DFT results

We ran WC on Y2CuAu [Fm-3m] and found that its computed band gap is 0.00 eV. When monoclinic PtPd3SiGe3 [Pm, monoclinic] is calculated with DFT (PBE), the density of states within about 0.4 eV of the Fermi level is 0.290 states/eV per atom. We ran DFT-LDA on the trigonal YAl2Ge2 (11-20) surface [P-3m1, trigonal] (8.5 Å thick) and found that its density of states within about 0.2 eV of the Fermi level is 0.587 states/eV per atom. We ran r2SCAN meta-GGA on the CuPt-ordered InGaP2 (11-20) surface [R3m, rhombohedral] (8.0 Å thick) (remark: doubtful: it includes the strain energy of another functional's geometry) and found that its surface energy is 0.73 J/m². Experiment gives SnO2 (P42/mnm) a = 4.74 Å. When rutile SnO2 [P42/mnm] is calculated with DFT (PBE), the lattice constant a is 4.832 Å and the lattice constant c is 3.243 Å. We ran optB88-vdW on a neutral Te vacancy (site 2 of 3) in Hf4S2Se3Te3 [P3m1] (36-atom cell) and found that its density of states within about 0.4 eV of the Fermi level is 0.303 states/eV per atom. When the tetragonal diplatinum silicide (100) surface [I4/mmm, tetragonal] (7.9 Å thick) is calculated with DFT (PBEsol), the computed band gap is 0.00 eV. We ran rev-vdW-DF2 on orthorhombic lead(II) oxide [Pmn2_1, orthorhombic] (remark: doubtful) and found that its lattice constant c is 3.571 Å. When a neutral Pb monovacancy (V_Pb) in tetragonal BaPbNb2O6 [P4/mmm, tetragonal] (40-atom supercell) is calculated with r2SCAN meta-GGA, the density of states within about 0.4 eV of the Fermi level is 0.248 states/eV per atom. We ran DFT (PBEsol) on neutral Ga on the As site (Ga_As) (site 1 of 6) in trigonal GaAl5As6 [P3m1, trigonal] (48-atom supercell) (remark: doubtful) and found that its net spin moment of the cell is 0.222 μB and its largest spin moment on one atom is 0.034 μB. We ran DFT (PBEsol) on monoclinic InGa2Al3P3As3 [Cm, monoclinic] and found that its density is 4.050 g/cm³, its mean distance to the nearest neighbour is 2.400 Å, its lattice constant a is 6.899 Å, its lattice constant b is 11.95 Å, its lattice constant c is 6.886 Å and its β of the conventional cell is 109.5 °. When trigonal Mg2CdZn3S3Se3 [P31m, trigonal] is calculated with DFT (PBE), the static dielectric constant is 9.4. We ran revPBE on C substituting for N (C_N) in delta′-dititanium nitride (site fraction 1/10) and found that its density of states within about 0.4 eV of the Fermi level is 0.472 states/eV per atom. When the diamond-cubic germanium (111) surface (film thickness: 16.6 Å, termination: H) is calculated with HSE03, the ionization energy is 4.63 eV. When monoclinic ScIn3AlGaN6 [Cm, monoclinic] is calculated with DFT-LDA (remark: doubtful: it includes the strain energy of another functional's geometry), the energy of mixing from ScIn3Al2N6 and ScIn3Ga2N6 in the Cm structure is -0.105 meV/atom. When the (100) surface of GeSi5 [Imm2] (5.8 Å film, hydrogen-capped) is calculated with LAK, the computed smallest direct gap is 2.040 eV.